HSE06@PBE predicts that a sheet of GaTe (+1.5% biaxial strain in its plane) has a CBM depth below vacuum of 3.54 eV.

HSE06@PBE gives a sheet of SnSO4 (-1% biaxial strain in its plane) a CBM depth below vacuum of 3.30 eV.

LDA gives a freestanding sheet of SnSSe (remark: doubtful) a CBM depth below vacuum of 5.36 eV.

PBE predicts that a freestanding sheet of As₂Te₃ has a CBM depth below vacuum of 3.98 eV.

r2SCAN gives a sheet of Sb2Te3 (+1% biaxial strain in its plane) a CBM depth below vacuum of 4.40 eV.

r2SCAN gives a sheet of PtZrSe4 a CBM depth below vacuum of 4.93 eV.

vdW-DF-cx gives a freestanding sheet of GeS₂ (uniaxially strained in-plane by -1.5%, normal to a shortest lattice vector) a CBM depth below vacuum of 3.83 eV.

PBEsol predicts that a freestanding sheet of platinum telluride PtTe₂ has a CBM depth below vacuum of 4.07 eV.

PBEsol gives a sheet of Hf3TiSSe7 (+1% biaxial strain in its plane) a CBM depth below vacuum of 5.33 eV.

HSE06@PBE predicts that a freestanding sheet of MoSTe (uniaxial ε = +1% along the shortest lattice translation) (remark: doubtful) has a CBM depth below vacuum of 4.52 eV.

HSEsol predicts that a sheet of Hf2ZrS6 (+1.5% biaxial strain in its plane) has a CBM depth below vacuum of 4.97 eV.

LAK predicts that a freestanding sheet of MoSeTe (+1.5% in-plane biaxial strain) (remark: doubtful) has a CBM depth below vacuum of 4.61 eV.

LDA gives a freestanding sheet of ZrPtS₂Se₂ (in the unit cell of ZrSnS₂Se₂) (remark: doubtful) a CBM depth below vacuum of 5.36 eV.

PBEsol+SOC gives a sheet of Ti2S3Se a CBM depth below vacuum of 5.91 eV.

PBE gives a freestanding sheet of tin selenide SnSe a CBM depth below vacuum of 3.40 eV.

PW91 gives a freestanding sheet of copper aluminum iodide CuAlI₄ (+1% in-plane biaxial strain) a CBM depth below vacuum of 4.30 eV.